Calculated properties

Ni(CH3CH(CH3)NCHCHNC(CH3)CH3) adsorbed on Ni/Si-terminated NiSi(010) (axes b < a < c) | optB88-vdW//rev-vdW-DF2 (remark: the same calculation in rev-vdW-DF2 missed its lab check) | formation energy (against Ni(s), CH4(g), NH3(g) and H2(g)): 4.92 eV
amorphous InGaZnO4 of low density (5.24 g/cm³), Zn atom (neighbours O at 1.93 and 1.96 Å; H at 1.62 Å; nearest metal Ga at 2.65 Å; 1.59 Å from the defect) at an O vacancy with one H 2.4 Å away (charge -1; as H on metal; the missing O was bonded to 1 Ga and 2 Zn; the metals nearest to the vacant site are Zn at 1.5 Å, Ga at 1.6 Å, Zn at 1.6 Å, Zn at 3.5 Å and Ga at 3.6 Å) | HSE06 ΔSCF on r2SCAN geometries (remark: not checked against measurements; a learned potential made the glass; metals trap two of the electrons, and in HSE06 such forms are almost never as stable as charge +1; without the cell's charged background, about 0.2 eV higher per unit of positive charge) | core-level Zn 2p binding-energy shift (relative to its element's mean in the defect-free film): -0.34 eV
Ta at the coincidence interface of Cu(111) with Ti(0001), one solute atom per 0.66 nm², matched at 4:3 surface cells, rotated by 30°, Ti strained by -0.6% and -0.6% | DFT (r2SCAN) (remark: this method missed its lab check; an idealized interface, with no sites tried inside the Ti; the conductor would break within itself first) | Rice-Wang change in the work of separation per solute atom (negative if embrittling) (solute on the Cu fracture surface): 0.39 eV | change in the work of separation per area (solute on the Cu fracture surface): 0.09 J/m²
dried amorphous SiO2 surface with strained, exposed Si and a free OH density of 1.4 nm⁻², N atom (bonded to 2 C and Hf, and to Si of the surface; one of 2 alike) of intact adsorbed HfCp(NMe2)3, at a coverage of 0.69/nm² | HSE06 ΔSCF on r2SCAN+rVV10 geometries (remark: not checked against measurements; one small patch, and a learned potential made the glass; the surface is metastable, as it has a lower form; partly dissociated, with a bond stretched by over 18%) | core-level N 1s binding-energy shift (relative to N bonded to 2 C and Hf in gaseous HfCp(NMe2)3, a mean over 3 such atoms): 2.11 eV
amorphous In-Ga-Zn-O (In:Ga:Zn = 1:1:4), Zn atom (bonded to 4 O; to 5 O without the defect; 3.60 Å from the defect) at interstitial H (charge -1; as H on metal; nearest metals Zn at 1.6 Å, Zn at 1.7 Å, Ga at 3.0 Å, Ga at 3.1 Å and Zn at 3.6 Å) | DFT (r2SCAN) (remark: not checked against measurements; a learned potential made the glass; usually not the lowest form at this charge; without the cell's charged background, about 0.2 eV higher per unit of positive charge; with the core hole its sign may differ) | initial-state Zn 1s binding-energy shift (relative to its element's mean in the defect-free film): 0.34 eV | initial-state Zn 1s binding-energy shift (relative to the same atom without the defect): 0.16 eV
4H-CSi (space group #186), defect pair of antisite carbon on the silicon sublattice and a vacant silicon site (C_Si–Va_Si), 4H polytype, charge -2, Cs symmetry, local vibrational mode: the 3rd highest of 4 found about its light atoms, mainly a stretch of C-C, in a phonon gap | HSE06 at r2SCAN's lattice (remark: its lab check passed, but had no case like this; the ground state's spin is unsure; further local modes may be missing) | harmonic wavenumber: 713 cm-1
anatase (O2Ti), vacancy-assisted diffusion of substitutional sulfur on oxygen sites, path: the lowest for long-range travel, charge +2 | DFT (PBEsol) (remark: a rival form or path lies close; not checked against measurements) | lowest principal value of the saddle's elastic dipole less the ground state's orientation average (positive if it expands the crystal): -3.2 eV | middle principal value of the saddle's elastic dipole less the ground state's orientation average (positive if it expands the crystal): 4.4 eV | highest principal value of the saddle's elastic dipole less the ground state's orientation average (positive if it expands the crystal): 7.3 eV
adsorbate-free Mo (110) facet, C atom (bonded to 3 H and N; one of 4 alike) of intact adsorbed W(NtBu)2(NMe2)2, at a coverage of 0.65/nm² | r2SCAN ΔSCF on r2SCAN+rVV10 geometries (remark: not checked against measurements; partly dissociated, with a bond stretched by over 18%; at best metastable, as a reacted form is lower) | core-level C 1s binding-energy shift (relative to C bonded to 3 H and N in gaseous W(NtBu)2(NMe2)2, after adding the adsorbate-free surface's work function): -0.95 eV | initial-state part of the C 1s shift (relative to C bonded to 3 H and N in gaseous W(NtBu)2(NMe2)2, after adding the adsorbate-free surface's work function): 1.35 eV | final-state (screening) part of the C 1s shift (relative to C bonded to 3 H and N in gaseous W(NtBu)2(NMe2)2, after adding the adsorbate-free surface's work function): -2.30 eV
Σ5 (310)[001] symmetric tilt grain boundary in fluorite CoSi2 with Mn at the Si site, areal solute density 1.12 atoms/nm² | DFT (PBEsol) (remark: not checked against measurements; a lower structure may exist) | segregation energy from the same sort of site in bulk CoSi2 (negative if bound) (most stable site): -0.47 eV
F diffusion along the (11-22)[1-100] symmetric tilt grain boundary in hcp Ru | DFT (PBEsol) (remark: the same calculation in r2SCAN missed its lab check) | activation energy including any defect formation (along [1-100]): 2.56 eV | activation energy including any defect formation (along [11-2-3]): 1.79 eV | activation energy in the easiest direction minus the bulk's: -0.13 eV | activation energy in the easiest direction minus the bulk's, plus the segregation energy: -1.12 eV
(2×1)-reconstructed Si0.5Ge0.5(100) surface with each dimer atom terminated by one hydrogen atom, etch step (*Ge)(*Si)(*SiH)Ge(OH) + H2O(g) + H2O(g) → (*Ge)(*SiH)Ge(OH)2 + *SiH + H2O(g) (H2O breaking the Ge-Si back bond, with a second H2O as the proton's relay), bond cleavage at the Ge initially bound to O (1.81 Å), Si (2.40 Å), Si (2.48 Å) and Ge (2.45 Å), the broken bond being 2.40 Å long, 1.22 nm² cell | RPBE//r2SCAN+rVV10 (remark: not checked against measurements; one random arrangement of the alloy) | co-adsorption energy of both molecules before reaction (negative if bound): -0.10 eV | reaction energy (from the separated reactants to the separated products): 0.71 eV | reaction energy (from the separated reactants to the adsorbed products, before desorption): 0.72 eV | desorption energy of the gaseous product: -0.01 eV
exit-channel complex of the gas-phase MoF5 + AlI3 → MoF4I + AlFI2 ligand exchange, in the doublet electronic state | PBE0-D3(BJ)//ωB97X-D3(BJ) (remark: not checked against measurements) | enthalpy at 298 K relative to the separated reactants: -178.8 kJ/mol
gaseous SiF4(thf), name: tetrafluoro(tetrahydrofuran)silicon | binary-encounter-Bethe (BEB) theory on G0W0 levels//ωB97X-D3(BJ) (remark: this method missed its lab check) | peak total electron-impact ionization cross section: 18.4 Å²
clean GaN(10-10) surface, reaction NH3(g) → NH2* + H* (dissociative adsorption; NH2 goes to the In atom and H to the N atom) at two bonded surface atoms (bare In and bare N), lateral cell area of 1.32 nm² | r2SCAN+rVV10 (remark: this method missed its lab check on barriers) | activation barrier (from the adsorbed state): 0.83 eV | transition-state energy (relative to the separated reactants): -0.85 eV | reverse barrier: 1.20 eV
third transition state in the aqueous cleavage of the Si-O bond of Si(NH2)3-OSiH3 (a cluster model of silicon oxynitride) by F⁻ with NH4⁺, 3 further explicit waters, etchant at 1 mol/L, its parts already together, associative path; at this point: Si-F forms | ωB97M-V/SMD//B3LYP-D4 | Si-O Wiberg bond order (bond to the leaving group): 0.67 | intrinsic atomic orbital charge on the central Si: 1.81 e | intrinsic atomic orbital charge on the leaving O: -1.01 e | Si-F Wiberg bond order (forming bond): 0.09
monoclinic O2Zr (space group #14), rhodium dopant on a zirconium site (Rh_Zr), charge +1, spin 1, about C1 symmetry, nucleus: Rh with 6 O at 1.82 to 2.14 Å, part of the defect and with the most spin | PBEsol on HSE06 geometries | net spin on the atom (in its Voronoi cell): 0.998 electrons
a-Ga-Zn-O (cation ratio Ga:Zn = 1:1), Ga atom (bonded to 5 O; 3.95 Å from the defect) at interstitial H (charge -1; as a hydroxyl; nearest metals Zn at 2.4 Å, Ga at 2.5 Å, Ga at 2.6 Å, Zn at 2.7 Å and Ga at 3.0 Å) | LAK on r2SCAN geometries (remark: such values missed their lab check; a learned potential made the glass; metals trap two of the electrons; includes a lasting rearrangement of the glass) | quadrupole coupling C_Q of ⁷¹Ga: -17.4 MHz
H at an interstitial site in amorphous Sn-Zn oxide (Sn:Zn = 1:2 at. ratio), realization no. 5 of the 154-atom cell | HSE06 + transition-state theory with r2SCAN prefactors (remark: a learned potential made the glass; the activation energy is too high, to judge by measurements on In-Ga-Zn oxides) | log10 of the defect's diffusivity in cm²/s (charge +1, at 100 °C): -15.5 | log10 of the defect's diffusivity in cm²/s (charge +1, at 200 °C): -12.5 | log10 of the defect's diffusivity in cm²/s (charge +1, at 300 °C): -10.6 | log10 of the defect's diffusivity in cm²/s (charge +1, at 400 °C): -9.2
bixbyite In2O3 (space group Ia-3), interstitial C, charge +4, no free-carrier scattering, 1e20 defects/cm³ | r2SCAN + T-matrix and Boltzmann transport (remark: this method missed its lab check on dopants that give free carriers; the defect's scattering is probably a little low) | reduction of the lattice thermal conductivity at 300 K: 35 % | added thermal resistivity at 300 K: 41 m K/kW
heavily cadmium-doped 3C-SiC (F-43m, doping concentration 3.0×10²¹ cm⁻³, 6.25% Si-site substitution), neutral dopants on a regular lattice, r2SCAN cell of the dopant-free crystal, SOC off | DFT (r2SCAN) (remark: not checked against measurements; its carriers are neither clearly free nor bound) | magnetic moment per dopant: 2 μB | magnetic moment on Cd: 0.19 μB | magnetic moment on Cd's neighbors: 0.70 μB
slab model of the tetragonal Hf0.5Zr0.5O2 (100) surface (P42/nmc, free-standing, 7 cation layers), indexed with a = 3.6 Å, b = 3.6 Å, c = 5.2 Å, alternating Hf/Zr layers, no adsorbates | HSE06 on r2SCAN+rVV10 geometries (remark: not checked against measurements; it may have no barrier to the lower form; only metastable) | surface energy (mean of both faces): 1.56 J/m2
Mn substituting for Ti at the (101) twin boundary in C54 TiSi2, 2.49 at./nm² of solute, a < b < c | DFT (r2SCAN) (remark: the functionals differ on the solute's moment) | magnetic moment of the Mn solute: 1.97 μB
abstraction Si(CH3)4(g) + Br(g) → Si(CH2)(CH3)3(g) + HBr(g) | collision-limit rate theory on r2SCAN-D4//ωB97X-D3(BJ) (remark: no saddle was found, and the real rate may be far lower) | log10 of an upper bound on the rate constant in cm³ molecule⁻¹ s⁻¹ (100 °C, high-pressure limit): -12.3 | log10 of an upper bound on the rate constant in cm³ molecule⁻¹ s⁻¹ (200 °C, high-pressure limit): -11.0 | log10 of an upper bound on the rate constant in cm³ molecule⁻¹ s⁻¹ (300 °C, high-pressure limit): -10.3 | log10 of an upper bound on the rate constant in cm³ molecule⁻¹ s⁻¹ (400 °C, high-pressure limit): -9.8
solid C4N4S4Si (SMILES S=C=N[Si](N=C=S)(N=C=S)N=C=S), I41/a molecular crystal with 8 formula units in the primitive unit cell | r2SCAN-D4//rev-vdW-DF2 (remark: the same calculation in rev-vdW-DF2 missed its lab check on differences between like compounds; melting and decomposition are ignored; a very soft mode may overstate the entropy and pressure) | log10 of the vapor pressure in Pa (25 °C): 0.6 | log10 of the vapor pressure in Pa (75 °C): 3.2 | log10 of the vapor pressure in Pa (125 °C): 5.1 | sublimation temperature at a vapor pressure of 1 Torr: 326 K
a-In-Ga-O (cation ratio In:Ga = 3:1), O atom (bonded to 2 In and 1 Ga; 3.13 Å from the defect) at interstitial H (charge -1; as H on metal; nearest metals In at 1.7 Å, In at 2.1 Å, In at 2.9 Å, Ga at 3.0 Å and In at 3.6 Å) | DFT (r2SCAN) (remark: such values missed their lab check; a learned potential made the glass; usually not the lowest form at this charge; includes a lasting rearrangement of the glass) | quadrupole coupling C_Q of ¹⁷O: 3.59 MHz | field-gradient asymmetry η: 0.07
elementary step *Si3H8 → *SiH3SiHSiH3 + *H over Sc/Si-terminated ScSi(010) (lattice parameters ordered c < a < b) | harmonic transition-state theory on RPBE//rev-vdW-DF2 (remark: it probably has a faster way to split) | log10 of the forward rate constant in s⁻¹ (200 °C): 13.0 | log10 of the forward rate constant in s⁻¹ (300 °C): 13.1 | log10 of the forward rate constant in s⁻¹ (400 °C): 13.1 | log10 of the backward rate constant in s⁻¹ (300 °C, per site at unit coverages): 8.8 | log10 of the reaction probability per collision from the gas (300 °C): 0.0
InSb (F-43m) with Hg replacing 3.12% of the In atoms (4.5×10²⁰ cm⁻³), periodic impurity array (q = 0), undoped r2SCAN+rVV10 latt. params., w/o SOC | TASK on r2SCAN geometries (remark: not checked against measurements) | shift of the valence band edge on doping (aligned at the host's cores): 0.093 eV | spectral weight kept by the valence band edge: 97 % | share of the valence band edge on Hg: 2.0 % | shift of the conduction band edge on doping (aligned at the host's cores): 0.028 eV | spectral weight kept by the conduction band edge: 100 % | share of the conduction band edge on Hg: 1.6 %
product complex of the gas-phase protolysis MoHCp(CO)3 + HCl → MoHCl(CO)3 + CpH, spin-zero state | PBE0-D3(BJ)//ωB97X-D3(BJ) (remark: not checked against measurements) | enthalpy at 298 K relative to the separated reactants: 58.8 kJ/mol
monoclinic HfO2 (space group P21/c), Si on Hf's site next to W on Hf's site, net spin 1 μB at charge +1 and 2 μB at charge 0, in a metastable form at charge 0 | DD-r2SCAN (remark: such barriers missed their lab check, and real ones can be far lower) | Marcus capture barrier (electron capture at charge +1): 0.37 eV
β-Ga2O3, defect pair of a calcium dopant on a gallium site and hydrogen at an interstitial site (Ca_Ga–H_i), on Ga bonded to 6 O at 2.00 Å on average, magnetization 1 μB per cell at charge +1 and 0 μB per cell at charge 0 | HISS (remark: such barriers missed their lab check, and real ones can be far lower) | classical capture barrier from the configuration-coordinate curves (electron capture at charge +1): 1.25 eV | Marcus capture barrier (electron capture at charge +1): 1.45 eV
TS2 (Si–O bond cleavage, SiO2 model cluster Si(OSiH3)(OH)2-OSiH3, aqueous F⁻ etchant), 2 further explicit waters, etchant at 1 mol/L, associative path; at this point: Si-O breaks | B3LYP-D4/C-PCM | Si-O distance (bond to the leaving group): 2.406 Å | magnitude of the imaginary frequency: 130 cm-1
reaction H2* → 2 H* on Al/Ir-terminated IrAl(110) precovered with 3.9 Al per nm², lateral cell area: 1.02 nm² | harmonic transition-state theory on r2SCAN+rVV10//rev-vdW-DF2 (remark: the same calculation in rev-vdW-DF2 missed its lab check on clean surfaces' barriers) | log10 of the forward rate constant in s⁻¹ (200 °C): -1.8 | log10 of the forward rate constant in s⁻¹ (300 °C): 0.2 | log10 of the forward rate constant in s⁻¹ (400 °C): 1.6 | log10 of the backward rate constant in s⁻¹ (300 °C, per site at unit coverages): -10.4 | log10 of the reaction probability per collision from the gas (300 °C): -11.6